Calculated properties

With rev-vdW-DF2, we obtain for WMoSeS<sub>3</sub> (P3m1) an E<sub>f</sub> of -0.89 eV per atom.

Calculations on SnGe<sub>2</sub>Si<sub>5</sub>C<sub>4</sub> (Pm) with rSCAN (remark: doubtful: it includes the strain energy of another functional's geometry) yield an E<sub>f</sub> of 0.61 eV per atom.

With MACE-MPA-0+D3(BJ) (machine-learned potential), we obtain for Sr4MgZnB4O12 (C2/m) an E<sub>f</sub> of -2.90 eV per atom.

Calculations on SrSnO<sub>2</sub> (P2<sub>1</sub>/c) with GGA-PBEsol yield an E<sub>f</sub> of -2.12 eV per atom.